Calculated properties

r2SCAN+SOC predicts that InMgPt (space group F-43m, No. 216) (remark: doubtful) has an enthalpy of mixing ΔH_mix from the Fm-3m end members PtIn2 and PtMg2 of -52.43 meV atom⁻¹.